DFT results

formula  case  method  remark  effective formation energy E_f,eff at T = 300 °C, referenced to the stoichiometric bulk [eV]
the W vacancy on Si-terminated C11b WSi2(001)  ideal cut, lowest-energy termination  PBEsol  not checked against measurements; this ideal face wouldn't be stable in equilibrium; may not be converged with the cell's size  -0.07
the Pd adatom on Si-terminated MnP-type PdSi(001)  ideal cut, lowest-energy termination  r2SCAN  not checked against measurements; its lowest form is 2 × Si vacancy plus 2 × Si adatom plus Pd adatom; a lower form of the defect may exist; may depend on the cell's size; may not be converged with the cell's size; this ideal face wouldn't be stable in equilibrium  -2.03